We ran DFT-r2SCAN on intermetallic Sr2AgZn4Ga3 in P-4m2 and found that its modulus of elasticity in shear is 27.6 GPa, its Young's modulus (Y) is 71.7 GPa, its Poisson's coefficient ν is 0.30, its calculated density is 6.10 g/cm3, its bulk modulus is 59.3 GPa and its universal anisotropy index (5G_V/G_R + K_V/K_R − 6) is 0.60. When Ba2ReO5(OH) in Cm is calculated with DFT-r2SCAN, the mean atoms-in-molecules (AIM) basin volume for Ba is 23.2 Å3, the mean atoms-in-molecules (AIM) basin volume for Re is 8.7 Å3, the mean atoms-in-molecules (AIM) basin volume for O is 14.7 Å3 and the mean atoms-in-molecules (AIM) basin volume for H is 2.6 Å3. When intermetallic AgZn in I4_1/amd is calculated with DFT-r2SCAN, the partial DOS of Ag 4d states at E_F per eV and Ag atom is 0.027 and the partial DOS of Zn 3d states at E_F per eV and Zn atom is 0.004. When intermetallic LaCuZnIn in F-43m is calculated with DFT-r2SCAN, the average volume per atom is 21 Å3/atom. We ran DFT-r2SCAN on intermetallic CaCoGa2 in R-3m and found that its ρλ along the worst axis is 133 ×10⁻¹⁶ Ω m². When intermetallic Li4Ba in P6_3/mmc is calculated with DFT-r2SCAN, the number of 5p electrons per barium atom in filled states is 6.0 and the Ba 5p-band center vs. E_F (occupied states) is -14.67 eV. We ran DFT-r2SCAN on Li2PbGeSe4 in Cm and found that its electron effective mass along c is 0.19 mₑ, its b-axis electron effective mass is 0.70 mₑ and its conduction-band effective mass along the bc-plane normal is 0.98 mₑ. When rock-salt holmium monotelluride is calculated with r2SCAN+rVV10, the interband ε_2 at 3 eV is 2.0 and the interband ε_2 at 5 eV is 9.0.